Simulation summary

crystal & case & functional & remark & shortest O-Mo distance (adsorbate O, surface Mo) [Å] & shortest C-Mo distance (adsorbate C, surface Mo) [Å] & longest intra-adsorbate O-C bond length [Å] & adsorbate C–H bond length [Å] \\
\hline
HCOO adsorbed on Mo(110) already carrying 1.8 CH$_2$CHCHCH$_2$ adsorbates per square nanometre & periodic surface cell of 1.12 square nanometres & rev-vdW-DF2 & the layer has a lower arrangement that the search missed & 2.17 & 2.22 & 1.38 & 1.10 \\